Computed values

We ran DD-PBE0 on HSE06 geometries on Nb on Hf's site next to Sc on Hf's site in monoclinic HfO2 (P21/c) (charge +1, spin 1/2, about C1 symmetry, nucleus: Hf with 7 O at 2.05 to 2.23 Å, 2.23 Å from the atom with the most spin) and found that its Voronoi spin population of the atom is -0.012 electrons.
When diffusion of the pair of substitutional Ta and a vacancy on Al sites along the coincidence interface of Al3Sc(111) with O-terminated α-quartz SiO2(0001) (surface cell ratio 3:4, misorientation 30°, ε1 = 1.7% and ε2 = 1.7% in SiO₂) is calculated with DFT-r2SCAN (remark: this method missed its lab check; an idealized interface; a lower structure may exist), the segregation energy relative to the same defect in bulk Al₃Sc (negative = favourable) is -2.37 eV.
When F_O–Nb_Zr in monoclinic ZrO₂ (charge +1, spin 1/2, on the O site with 3 Zr at a mean 2.09 Å, about C1 symmetry, nucleus: Zr with 7 O at 2.05 to 2.29 Å, 3.37 Å from the atom with the most spin) is calculated with DFT-HSE06 (remark: hardly checked against measurements for such a metal; the isotropic part is numerically unsure by about 3 MHz; the isotropic part lacks core polarization), the ⁹¹Zr isotropic hyperfine coupling constant is -6.97 MHz.
When a near-interface O vacancy with added NH, for a-Al₂O₃ on a-SiO₂ (z = 1.2 Å into amorphous Al₂O₃, with z = 0 at interface 1) is calculated with HISS (remark: one site in one model; a nearby site is lower; a lower state of another sort isn't counted; includes a wider rearrangement of the stack; a lower structure may be missing; the passivant doesn't stay bonded at the defect; the defect moves or rebonds away from this site; an unsure charge correction; not checked against measurements), the energy cost of removing the bound NH as a free radical when ε_F lies at the valence band maximum (VBM) of amorphous Al₂O₃ is 4.49 eV.
We ran HISS on a Ga vacancy near the interface of HfO2 on GaN(0001) (3.5 Å into the GaN from interface 1, the Ga face, (0001), of GaN against HfO2, at a site bonded to 4 N) (remark: one site in one model; the same calculation in HSE06 missed its lab check) and found that its E(-2/-3) − E_V, with E_V of GaN is 2.50 eV.
When gaseous YCp2H (name: bis(cyclopentadienyl)hydridoyttrium) is calculated with ωB97X-D3(BJ), the zero-point energy is 4.724 eV.
We ran harmonic transition-state theory on RPBE//rev-vdW-DF2 on the reaction Si3H8* → SiH3SiH2* + SiH3* on Ni/Si-terminated NiSi(111) precovered with 1.9 Me-amd per nm² (1.54 nm² cell, Me-amd: N,N'-dimethylacetamidinate) (remark: the layer rearranges into a higher form than its reference, and a lower one may exist; an adsorbed state may be short-lived; it may split as it lands; the search may have missed a lower arrangement of the layer; the barrier may be far too high, as the top wasn't joined to the reactant; no saddle, as the path falls straight to the products; the reactant is unbound in this method, so this means little) and found that its lg(k_fwd/s⁻¹) at 200 °C is 2.4, its lg(k_fwd/s⁻¹) at 300 °C is 4.0 and its lg(k_fwd/s⁻¹) at 400 °C is 5.1.
When an H atom (neighbours Ga at 1.67 Å (which has 4 O), In at 2.07 Å (5 O); nearest O at 2.36 and 2.39 Å) at an O vacancy holding one H (charge -1; as H on metal; the missing O was bonded to 3 In and 1 Ga; nearest metals In at 1.9 Å, Ga at 2.1 Å, In at 2.1 Å, In at 2.6 Å and In at 3.3 Å) in amorphous In-Ga oxide (In:Ga = 2:1) is calculated with DFT-r2SCAN (remark: such values missed their lab check, which had only other elements; a learned potential made the glass; the structure isn't a minimum in HSE06; it may ionize in a larger cell; metals trap two of the electrons, and in HSE06 such forms are almost never as stable as charge +1), the C_Q(²H) is 0.051 MHz and the electric-field-gradient (EFG) asymmetry η is 0.54.